## aqueous [Ga(NCS)(H2O)5]²⁺ ion, octahedral, singlet, ligand bound by 1 N; ligand, in any protonation state: thiocyanate
B3LYP-D4/C-PCM with 12 explicit outer waters results
mean gallium–ligand nitrogen bond length: 1.946 angstrom
average Ga–OH₂ bond length: 2.025 angstrom
no. of H-bonds donated to outer H₂O: 8
number of HOH···solute hydrogen bonds from the outer waters: 2

## pristine TiN(100), inhibitor layer of trichloro(propyl)silane (bound by Si(nPr)Cl3 → SiC3H7Cl2* + Cl*), A = 1.78 nm² per cell
r²SCAN+rVV10 results
remark: this method missed its lab check on layers' densities and losses; its electronic state is in doubt
reaction energy per added molecule from 0 to 0.6 per nm²: -2.56 eV
reaction energy per added molecule from 0.6 to 1.1 per nm²: -2.43 eV
reaction energy per added molecule from 1.1 to 1.7 per nm²: -2.21 eV
reaction energy per added molecule from 1.7 to 2.2 per nm²: -1.52 eV

## Cu (copper) in Fm-3m, stretched along [111] with all other stress components relaxed to a constant 8 GPa hydrostatic pressure, stress and strain in excess of their hydrostatic values
r²SCAN results
remark: past the first instability in r2SCAN
ΔH at tensile strain ε = 12.5%: 117.8 meV/atom
ΔH at tensile strain ε = 15%: 160.4 meV/atom
ΔH at tensile strain ε = 17.5%: 206.2 meV/atom
ΔH at tensile strain ε = 20%: 254.3 meV/atom
ΔH at tensile strain ε = 22.5%: 303.8 meV/atom
ΔH at tensile strain ε = 25%: 353.6 meV/atom

## Ga-O bond breaking by acid hydrolysis (H3O⁺, aqueous) in the GaF2(H2O)-OGa(OH)2(H2O) cluster model of Ga2O3, microsolvated by 3 additional H2O, c(etchant) = 1 mol/L, bond hydrolysis
r²SCAN-D4/SMD//B3LYP-D4 results
remark: this method missed its lab check; the change with temperature is unreliable; the metal has fewer neighbors than in many solids, so may react far more easily than its film; the metal may hold too few waters; ωB97M-V's barriers on metals are below measured ones; forms with a further bridge, which can be much lower, were left out
common logarithm of the transition-state theory (TST) rate per bond per second in 1 molar etchant at 80 °C: 7.4
common logarithm of the transition-state theory (TST) rate per bond per second in 1 molar etchant at 160 °C: 8.2

## amorphous InGaZnO4, O atom (bonded to 2 In and 1 Ga; 3.10 Å from the defect) at an O vacancy holding two H (charge +2; as one H on metal and a hydroxyl; the missing O was bonded to 3 In and 1 Zn; nearest metals In at 1.8 Å, Zn at 2.0 Å, In at 2.4 Å, In at 2.6 Å and Ga at 3.5 Å)
HSE06 on r²SCAN geometries results
remark: such values missed their lab check; a learned potential made the glass; includes a lasting rearrangement of the glass
¹⁷O C_Q: 6.07 MHz

## Ru(cod)(CO)3 adsorbed on Ru(0001), cod: 1,5-cyclooctadiene
RPBE//rev-vdW-DF2 results
remark: the same calculation in rev-vdW-DF2 missed its lab check; a ligand is bound by another atom than usual
adsorption energy E_ads (negative = bound): -1.34 eV
ΔE_f [Ru(s), CH4(g), H2O(g), H2(g) reference]: 14.11 eV

## splitting of molecularly adsorbed O2 into 2 O adatoms on Ni/Si-terminated NiSi(111)
r²SCAN+rVV10//rev-vdW-DF2 results
remark: not checked against measurements
ΔE_rxn (species adsorbed separately): -4.63 eV

## Cl/Si(001)-(2×1), neutral Ge atom on Si's site, A = 2.36 nm² per surface cell
rev-vdW-DF2//r²SCAN+rVV10 results
remark: r2SCAN+rVV10 missed its lab check
ΔE(9→top), negative when favorable: 0.28 eV
ΔE_seg (L9 → L2), <0 favourable: -0.04 eV
segregation energy from the ninth to the third atomic layer (between the dimer rows), negative if favourable: -0.03 eV
E_seg(9→3), site below a dimer row, negative = favourable: 0.01 eV
ΔE(9→4) between dimer rows, negative when favorable: -0.04 eV
ΔE_seg (L9 → L4, sub-dimer-row site), <0 favourable: 0.04 eV